Simulation summary

At the MACE-MPA-0+D3(BJ) (machine-learned potential) level, phenacite-type germanium nitride shows a V/N of 12.5 Å³/atom.